Crystal	Symmetry	Functional	Result
Li15Mg3N7	P3m1	r2SCAN	calculated band gap 0.0 eV
V2O5	P4_1	r2SCAN+U	magnetic moment 0.0 μB per atom
Ba2LaTh2Sb3S2	I4/mmm	r2SCAN+rVV10	shear modulus 34 GPa; Young's modulus 86 GPa
Li2Ni3FeSc2O8	C2	r2SCAN+U	shear modulus 104 GPa; Young's modulus 259 GPa